Simulation summary

PBEsol on r²SCAN+rVV10 geometries gives a missing Al atom at the 180° domain boundary on (10-10) in wurtzite-phase AlN (the zigzag inversion boundary IDB*, charge -3, one defect per 185 Å² of wall, wall moving held flat) (remark: not checked against measurements) an E$_b$ of the pristine domain wall (same wall area) of 5.594 eV.
optB88-vdW//rev-vdW-DF2 gives the dissociation step *CH$_3$OH → *CH$_3$ + *OH on Br/Mo(110) with 6.2 Br atoms per nm² already on the surface (1.12 nm² cell) (remark: the same calculation in rev-vdW-DF2 missed its lab check on clean surfaces' barriers; a structure isn't fully relaxed) a barrier height from the adsorbed reactant to the transition state of 1.39 eV, a reverse activation energy relative to the separately adsorbed products of 2.73 eV, an E$_{TS}$ relative to the gas-phase reactant of 0.49 eV and a coverage-induced shift of the transition-state energy from its clean-surface value, both relative to the gas phase of 0.34 eV.
rev-vdW-DF2 gives HCOO adsorbed on Ru(0001) in the presence of 1.3 preadsorbed ethylbenzene molecules per nm² (1.59 nm² cell, PhEt: ethylbenzene) (remark: this method missed its lab check on clean surfaces; the clean surface's cell may differ in width) a ΔΔE_ads vs. clean surface (positive = weaker binding) of -0.08 eV.
r²SCAN-D4//ωB97X-D3(BJ) predicts that the gas-phase dissociative ionization e⁻ + Mo(NtBu)2H2 → Mo(NtBu)H2⁺ + NtBu + 2 e⁻ (remark: not checked against measurements; the double hybrid and the other functionals disagree) has a thermochemical onset at 0 K of 11.72 eV.